First-principles data

crystal, case, functional, remark, result
C2H5* + O* → CH3CH* + OH* step on the (10-11) surface of Ru, -, harmonic transition-state theory on optB88-vdW//rev-vdW-DF2, the same calculation in rev-vdW-DF2 missed its lab check on barriers, "log10 of the forward rate constant in s⁻¹ (200 °C, per site at unit coverages) 1.2; log10 of the forward rate constant in s⁻¹ (300 °C, per site at unit coverages) 3.3; log10 of the forward rate constant in s⁻¹ (400 °C, per site at unit coverages) 4.8; log10 of the backward rate constant in s⁻¹ (300 °C, per site at unit coverages) 3.7"
Mo(C6H6)(CO)3* → Mo(C6H6)(CO)2* + CO* on Mo(110) precovered with 11.4 O atoms/nm², 1.75 nm² cell, harmonic transition-state theory on RPBE//rev-vdW-DF2, "the layer rearranges into a higher form than its reference, and a lower one may exist; the layer has a lower arrangement that the search missed; the reactant is unbound in this method, so this means little", log10 of the forward rate constant in s⁻¹ (200 °C) 8.2; log10 of the forward rate constant in s⁻¹ (300 °C) 9.0; log10 of the forward rate constant in s⁻¹ (400 °C) 9.5